Computed values

| Crystal | Case | Functional | Remark | Energy relative to the bulk rutile (P42/mnm) phase and free O2 at 0 K [meV per cation] | Energy of the crystal that it was cut from relative to the bulk rutile (P42/mnm) phase [meV per cation] |
|---|---|---|---|---|---|
| freestanding anatase (I41/amd) TiO2 (001) slab with 6 cation layers | 2×2 supercell, 2 × (O adsorbed as peroxide) per 57 Å² cell on each surface | r2SCAN on r2SCAN+rVV10 geometries | not checked against measurements; these methods wrongly put other TiO2 phases below rutile | 321.1 | -42.5 |